Calculated properties

## trigonal Ba2Pd4InSn [P-3m1, No. 164]
r2SCAN results
unscreened Drude plasma energy: 4.76 eV
minimum unscreened ħω_p over polarizations: 1.05 eV
lowest plasmon frequency: 9.16 eV
negative of the ratio of the real to the imaginary part of the permittivity at 633 nm: 0.25
α_s (opaque sample): 41 %
luminous transmittance T_lum for a 10 nm thin film: 47 %